Calculated properties

| crystal | space group | case | theory | remark | result |
|---|---|---|---|---|---|
| HoPO4 | - | (110) film, about 10 Å thick | DFT-PBEsol | - | total magnetic moment per atom 0.67 Bohr magnetons per atom |
| MgNi₂Pd₂Ag₄ | Immm | - | BEEF-vdW | - | electronic density of states near the Fermi level (within about 0.4 eV) 1.023 states/eV per atom; mixing enthalpy with respect to I4/mmm MgPd₄Ag₄ and I4/mmm MgNi₄Ag₄ 18.73 meV/atom |
| Co₂Al | Cmmm | - | MEAM (force field) | doubtful: it relaxed to a cell whose proportions differ from the given one's by over 8% | atomic volume 11.9 Å^3/atom |
| La₂Pt₆Zn | P3̄m1 | - | DFT (LDA) | doubtful: it includes the strain energy of another functional's geometry | formation energy -0.84 eV atom⁻¹ |
| SrAsH | P21/m | Se substituting for As, 1 in 16 | r2SCAN+D3(BJ)-ATM | doubtful | ΔE_sub -0.16 eV |
| LaAuSn | F-43m | (110) surface, 7.3 Å film | DFT-HSE06 | - | calculated VBM–CBM gap 0.00 eV |
| TiNbAl₆ | C2/m | neutral Al monovacancy (next to 8 Al, 2 Nb and 2 Ti), 24 atoms/cell | DFT-PBEsol | - | electronic density of states near the Fermi level (within about 0.4 eV) 0.491 states/eV per atom |
| Sn₃GeSi₁₀ | Cm | Si-site Ga (site 9 of 10), 1 out of 50 | r2SCAN+SOC | doubtful: it includes the strain energy of another functional's geometry | ΔE_sub -0.21 eV |
| Fe₃Pt₂Ni | P4/mmm | - | DFT-r2SCAN | - | total magnetic moment per atom 1.79 Bohr magnetons per atom |
| Zn₅S₂SeTe₂ | R3m | (112̄0) slab, 6.0 Å thin film | r2SCAN+SOC | doubtful: it includes the strain energy of another functional's geometry | surface energy 0.33 J/m^2 |
| MgCd₂Cl₆ | C2/m | free-standing 2D crystal, 1-layer-thick film | HSEsol | - | calculated direct gap E_g,dir 5.516 eV |
| Y₃IrNi₂Al₃ | P6̄2m | - | DFT (LDA) | - | electronic density of states near the Fermi level (within about 0.2 eV) 0.793 states/eV per atom |
| BaGaGeH | P3m1 | (112̄0) slab, 4.3 Å thin film | HISS+SOC | - | calculated direct gap E_g,dir 1.247 eV |
| RuTlF₆ | R3̄m | - | SevenNet-0 (machine-learned potential) | - | modulus of rigidity (Hill average) 6.53 GPa; modulus of elasticity (Hill average) 17.51 GPa; elastic stiffness constant C11 34.32 GPa; elastic stiffness constant C12 18.15 GPa; elastic stiffness constant C13 10.46 GPa; elastic stiffness constant C33 24.21 GPa |
| Ba₂CaReO₆ | I4/m | Re-site Ta, 1 out of 4 | PET-OMAD-S (machine-learned potential) | - | ΔE_sub -4.76 eV |
| Li₄Al₂GaBSe₈ | C2 | - | DFT-HSE06 | - | mixing enthalpy with respect to I4̄ Li₂AlBSe₄ and I4̄ Li₂AlGaSe₄ 9.932 meV/atom |
| WN₂ | P6₄22 | (112̄0) slab, 6.8 Å thin film | DFT-r2SCAN | - | calculated VBM–CBM gap 0.00 eV |
| Sc₃NiC₄ | Immm | (100) slab, 8.5 Å thin film | DFT-r2SCAN | - | mean nearest-neighbor separation 1.836 Å; separation of the film's two opposite outermost atomic planes 6.777 Å; minimum distance between any two atoms 1.334 Å |
| SrIrNiSb₂ | P4/nmm | (100) slab, 13.6 Å thin film | BLYP | - | workfunction 3.64 eV |
| LaMn2BSi2 | P4/mmm | C substituting for B, 1 in 4 | DFT (LDA) | - | electronic density of states near the Fermi level (within about 0.4 eV) 0.644 states/eV per atom; spin polarization P close to the Fermi level -17.12 %; total spin magnetic moment of the cell 5.585 μB; maximum site-projected spin moment 0.987 μB |
| Rb2TeBr4I2 | I4/m | neutral Te vacancy, 36-atom cell, from the pure elements | DFT-HSE06 | doubtful: it includes the strain energy of another functional's geometry | energy of formation 2.24 eV |
| GaAl₂B₂As₅ | R3m | - | PET-OMat-S+D3(BJ) (machine-learned potential) | - | atomic volume 19.1 Å^3/atom |
| Ti9InAl2 | P4/mmm | neutral Ti vacancy (site 2 of 4), 24-atom cell, from the pure elements | DFT-PBEsol | - | energy of formation 2.29 eV |
| L12 TaIr₃ | Pm3̄m | - | rev-vdW-DF2 | - | electronic density of states near the Fermi level (within about 0.4 eV) 0.415 states/eV per atom |